DFT results

IrGa (P213), (110) surface; DFT-r2SCAN; electron work function 4.9 eV
CsPd2Pb3 (P-6m2); r²SCAN+rVV10; formation energy -0.2 eV atom⁻¹
B2 NiGa, (111)-oriented surface, spin polarization neglected; DFT-r2SCAN; surface energy per unit area 1.4 J m⁻²
Bi2Hg5Si4F36 (P-3); DFT-r2SCAN (remark: without LO-TO splitting); highest-frequency Γ mode without LO–TO splitting 825 cm-1